Within r2SCAN+rVV10, SnZrSe4 (space group P2/m) is found to have a density of 5.57 g/cm³, an energy above competing phases of 62 meV/atom, a cohesive energy of 4.32 eV/atom and a states at Fermi level of 0.13 per eV per atom. GeP4Br4 (space group F-43m) was studied in r2SCAN+rVV10, where its density equals 2.75 g/cm³ and its cohesive energy equals 2.94 eV/atom. Within r²SCAN, TcTiH (space group P4/mmm) is found to have a density of 7.43 g/cm³, an energy above competing phases of 139 meV/atom and a states at Fermi level of 0.35 per eV per atom. Mn2NaSbSe (space group I4mm) was studied in r²SCAN, where its density equals 4.30 g/cm³, its energy above competing phases equals 49 meV/atom and its cohesive energy equals 3.16 eV/atom. Within r²SCAN, BaNb2O5 (space group Pmma) is found to have a density of 6.50 g/cm³, a cohesive energy of 6.62 eV/atom and a states at Fermi level of 0.252 per eV per atom. Within r²SCAN, Ir4Ni2Lu3B3 (space group C2) is found to have a density of 13.88 g/cm³, a cohesive energy of 6.52 eV/atom and a states at Fermi level of 0.41 per eV per atom. As measured, RhO2 (P42/mnm) has a density of 7.2 g/cm³ (tetragonal, 298 K). RhO2 (space group P42/mnm) was studied in PBEsol, where its density equals 7.30 g/cm³ and its states at Fermi level equals 0.58 per eV per atom. Ga2InSe3 (space group C2/m) was studied in r2SCAN+rVV10, where its density equals 5.18 g/cm³, its energy above competing phases equals 16 meV/atom and its cohesive energy equals 3.46 eV/atom. SnAl3Dy2La10 (space group P4/mmm) was studied in r²SCAN, where its density equals 6.49 g/cm³, its energy above competing phases equals 49 meV/atom and its states at Fermi level equals 1.16 per eV per atom. LaBN2 (space group R-3m) was studied in r²SCAN, where its density equals 4.39 g/cm³, its energy above competing phases equals 91 meV/atom and its cohesive energy equals 6.40 eV/atom. SnNb2B (space group P63/mmc) was studied in r²SCAN, where its density equals 7.98 g/cm³, its energy above competing phases equals 29 meV/atom, its cohesive energy equals 6.06 eV/atom and its states at Fermi level equals 0.51 per eV per atom. MgLa2O4 (space group Cmce) was studied in LDA, where its density equals 6.63 g/cm³. CrCoF6 (space group P-1) was studied in r2SCAN+U, where its density equals 4.03 g/cm³ and its energy above competing phases equals -1 meV/atom. K2PtSe2 (space group Immm) was studied in r²SCAN, where its density equals 5.29 g/cm³, its energy above competing phases equals -93 meV/atom and its cohesive energy equals 3.57 eV/atom. V2Nb (space group Fd-3m) was studied in r²SCAN, where its density equals 7.15 g/cm³, its energy above competing phases equals 14 meV/atom, its cohesive energy equals 5.31 eV/atom and its states at Fermi level equals 1.80 per eV per atom. Within PBEsol, SrPtAs (space group P63/mmc) is found to have a density of 8.57 g/cm³ and a states at Fermi level of 0.68 per eV per atom.